At the PBE0 level, pyrochlore Dy2Pt2O7 (remark: without LO-TO splitting) shows an ω_max(Γ) of 732 cm⁻¹.
According to r2SCAN meta-GGA, La1 O1 Si1 [P4/nmm, #129] has an E_f of -2.02 eV atom⁻¹.